At the HSE06 hybrid DFT level, an Ag_i^{0} center in Ag3VS3Se (space group R3m, no. 160) (periodic cell with 32 atoms) shows a calculated gap between filled and empty levels of 1.370 eV, a net spin moment of the cell of 1 μB and a largest spin moment on one atom of 0.987 μB.

At the r²SCAN50 level, Pb substituting for Al in SrAl2P2 (space group P63/mmc) (1 in 12) shows a calculated gap between filled and empty levels of 0.000 eV.